formula & system & theory & remark & result \\
\hline
the gas-phase silylation RuOF4 + SiH2Cl2 → RuO(SiHCl2)F3 + HF & - & ωB97X-D3(BJ) & - & length of the first reactant's ruthenium–fluorine bond undergoing reaction 1.83 Å; Mayer bond order of the reacting Ru-F bond in the first reactant 0.83; q(Ru) (Hirshfeld, reactant 1) 1.00 e; reacting H-Si bond distance in reactant 2 1.47 Å; Mayer bond order of the reacting H-Si bond in the second reactant 0.94 \\
the gas-phase protolysis RuF5 + HCl → RuClF4 + HF & - & ωB97X-D3(BJ) & - & length of the first reactant's ruthenium–fluorine bond undergoing reaction 1.83 Å; Mayer bond order of the reacting Ru-F bond in the first reactant 0.89; q(Ru) (Hirshfeld, reactant 1) 1.02 e; reacting H-Cl bond distance in reactant 2 1.28 Å; Mayer bond order of the reacting H-Cl bond in the second reactant 0.99 \\
first-order saddle point on the gas-phase ligand-exchange pathway from RuHF$_{4}$ + SiH$_{4}$ to RuH$_{2}$F$_{3}$ + SiH$_{3}$F & on the doublet surface & ωB97X-D3(BJ) & spin-contaminated & r(Ru–F) for the bond being broken 1.97 Å; breaking-bond Ru-F MBO 0.52; r(Si–H) for the bond being broken 1.62 Å; breaking-bond Si-H MBO 0.49; forming Ru–H bond length 1.79 Å; MBO of the forming Ru–H bond 0.46 \\